DFT results

A surface Hf atom (bonded to 5 O and F, and to N of the adsorbate; 3.3 Å below the adsorbate-free surface's top heavy atom) beside intact adsorbed SiMe3(NMe2) on non-crystalline HfO₂ carrying 6.7 fluorine atoms per nm² of surface (areal coverage of 0.84 per square nanometer) was studied in PBEsol ΔSCF on r2SCAN+rVV10 geometries (remark: its lab check passed, but had no case like this; one small patch, and a learned potential made the glass; the surface is metastable, as it has a lower form; its calibration, in a metal, may not carry over; less sure for a transition metal in a compound), where its Hf 4f7/2 core ionization energy (relative to the vacuum level of the surface with no adsorbate, calibrated using one experimental peak) equals 22.14 eV.